Crystal, Symmetry, Case, Theory, Lowest optical phonon at the zone centre (negative if imaginary) [cm⁻¹]
Cs2SnCdCl6, "P4/mmm, no. 123", using the Cs2SnGeCl6 cell parameters, MACE-MPA-0 (machine-learned potential), 31.28
half-Heusler MnPdSb, -, -, DFT (r2SCAN), 160.0
indium(III) telluride, -, "two-dimensional crystal, using the Sb2Te3 cell parameters", DFT-PBE, -66.35
AlTa2C3, "Cmcm, no. 63", -, PET-OMat-S (machine-learned potential), 110.4